DFT results

Si–N bond rupture upon H3PO4 attack on the silicon nitride model compound Si(NH2)F2-N(SiH3)2 in aqueous media, associative attack at 1 molar etchant, with 3 more water molecules included explicitly
functional: ωB97M-V/SMD//B3LYP-D4
remark: this method missed its lab check
electronic energy ΔE of the product complex referenced to the free reactants: -123.7 kJ mol⁻¹

a-TiO2 with an OH site density of 4.1 sites/nm², tetrakis(dimethylamido)hafnium adsorbed on a full inhibitor layer of pyridine (bound by pyridine + H* → C5H6N*; 1.4 per nm²), 1.46 nm² supercell
functional: HSE06-D3(BJ)//r2SCAN+rVV10
remark: not checked against measurements; one patch of a glass that a learned potential made; the reference layer relaxed to a lower form
energy change on adsorption of the intact molecule (negative if bound): -1.84 eV